Al(C2H5)3 adsorbed on Al/Ni-terminated NiAl(110) precovered with 6.4 Cl per nm², 0.94 nm² cell by r2SCAN+rVV10//rev-vdW-DF2 (remark: the same calculation in rev-vdW-DF2 missed its lab check on clean surfaces; the layer rearranges into a higher form than its reference, and a lower one may exist; it may split as it lands; the search may have missed a lower arrangement of the layer) => adsorption energy (negative if bound) -0.86 eV
trifluoroacetylacetone (enol) adsorbed on fluorinated monoclinic HfO2(-111), with 18.3 F per nm², adsorbed as the whole molecule, 0.76 per square nanometre by RPBE-D3//r2SCAN+rVV10 (remark: not checked against measurements; the surface is metastable, as it has a lower form; a bond of the surface opens) => adsorption energy (negative if bound) -1.04 eV
SiH3OCH(CH2N(CH3)2)(CH3) adsorbed on Ni/Si-terminated NiSi(010) (axes b < a < c) by optB88-vdW//rev-vdW-DF2 (remark: the same calculation in rev-vdW-DF2 missed its lab check) => adsorption energy (negative if bound) -1.51 eV, formation energy (against CH4(g), NH3(g), H2O(g), SiH4(g) and H2(g)) 2.22 eV
HBr on amorphous SiO2 with 4.1 OH/nm², adsorbed as the whole molecule, 0.69 per square nanometre by RPA+rSE@PBEsol//r2SCAN+rVV10 (remark: not checked against measurements; one small patch, and a learned potential made the glass; the surface is metastable, as it has a lower form) => adsorption energy (negative if bound) -0.37 eV
H2 adsorbed on the Ru(0001) surface with 2.5 preadsorbed Cp ligands per nm², periodic surface cell of 1.59 square nanometres by RPBE//rev-vdW-DF2 (remark: the same calculation in rev-vdW-DF2 missed its lab check on clean surfaces; an adsorbed state may be short-lived) => adsorption energy (negative if bound) -0.19 eV
NH3 on AlN(10-10) where each outermost Al holds one OH and each outermost N holds one H, adsorbed as the whole molecule, 1.08 per square nanometre by rev-vdW-DF2//r2SCAN+rVV10 (remark: not checked against measurements; the surface is metastable, as it has a lower form) => adsorption energy (negative if bound) -0.46 eV
O3 adsorbed on hydroxylated wurtzite ZnO(0001), with 5.6 bridging OH per nm², coverage 0.92 per nm², intact by r2SCAN+rVV10 (remark: not checked against measurements; the gap nearly closes, so it's sensitive to the cell and method; the slab has an unscreened polarization field; a bond of the surface opens) => adsorption energy (negative if bound) -1.50 eV
MoF6 adsorbed on TiN(111) terminated by a complete O layer on the sites of the next N layer, adsorbed as the whole molecule, 1.08 per square nanometre by r2SCAN+rVV10 (remark: not checked against measurements; an idealized termination; a bond of the surface opens) => adsorption energy (negative if bound) -1.65 eV
Mo(N(CH3)2)4 adsorbed on Mo/N-terminated β-Mo2N(001) by r2SCAN+rVV10//rev-vdW-DF2 (remark: the same calculation in rev-vdW-DF2 missed its lab check; may include the slab's own magnetism) => adsorption energy (negative if bound) -4.87 eV, formation energy (against Mo(s), CH4(g), NH3(g) and H2(g)) 5.37 eV
MoCl5 precursor or reactant on an unpassivated α-MoO3(010) surface, adsorbed as the whole molecule, 0.77 per square nanometre by r2SCAN+rVV10 (remark: not checked against measurements; the gap nearly closes, so it's sensitive to the cell and method) => adsorption energy (negative if bound) -0.79 eV
Mo(CO)6 on hydroxyl-covered rutile SnO2 (110) with μ1-OH and bridging OH densities of 4.7 and 4.7 nm⁻², respectively, adsorbed as the whole molecule, 0.78 per square nanometre by RPBE-D3//r2SCAN+rVV10 (remark: not checked against measurements; depends on the slab's thickness) => adsorption energy (negative if bound) -0.39 eV
F adatom on amorphous Al2O3 with 7.2 OH/nm², coverage of 0.90 × 10¹⁴ cm⁻² by HSE06-D3//r2SCAN+rVV10 (remark: not checked against measurements; one small patch, and a learned potential made the glass; the surface is metastable, as it has a lower form; a bond of the surface opens) => adsorption energy (negative if bound) -2.22 eV, adsorption energy (against half a free F2 molecule) -1.45 eV
NO adsorbed on bare TiSi2(001), Strukturbericht type C54, adsorbed as the whole molecule, 0.64 per square nanometre by rev-vdW-DF2 (remark: not checked against measurements; the thin slab distorts; the surface is metastable, as it has a lower form; at best metastable, as a reacted form is lower in r2SCAN+rVV10) => adsorption energy (negative if bound) -3.73 eV
NO on amorphous InGaZnO4 with 6.9 OH/nm², adsorbed as the whole molecule, 0.86 per square nanometre by r2SCAN+rVV10 (remark: not checked against measurements; one small patch, and a learned potential made the glass; the surface is metastable, as it has a lower form) => adsorption energy (negative if bound) -0.43 eV
HfCl4 adsorbed on bare Ge(100), with buckled dimers (p(2×2)), coverage 0.78 per nm², intact by r2SCAN+rVV10 (remark: this method missed its lab check) => adsorption energy (negative if bound) -1.16 eV
tricarbonyl(2,3-dimethylbutadiene)ruthenium adsorbed on Co(0001), with a full layer of H in fcc hollows, adsorbed as the whole molecule, 1.19 per square nanometre by rev-vdW-DF2 (remark: not checked against measurements) => adsorption energy (negative if bound) -0.56 eV